Calculated properties

WMoS2Te2 (space group Pm) / PBE+D3(BJ) (remark: doubtful: the average over energy may be far from the value at the Fermi level itself, and can even change the other way) / density of states within about 0.4 eV of the Fermi energy: 0.314 states/eV per atom